Compound, Case, Functional, Remark, Ground-state Bader charge of O [e], Bader charge of O with the core hole (hole charge included) [e]
α-cristobalite SiO2(101) with 4.9 single silanols per nm², "surface O atom (bonded to Si, and to Si of the adsorbate; 0.1 Å above the adsorbate-free surface's top heavy atom) beside the adsorbed product of the step O-SiMe2(NMe2)* + N2O → O-SiMe(NMe2)(OMe)* + N2 (earlier: SiMe2(NMe2)2 binds at O-H and loses NMe2 as HNMe2), coverage 0.61 per nm²", r²SCAN on r²SCAN+rVV10 geometries, the product may have lower forms, -1.62, -0.91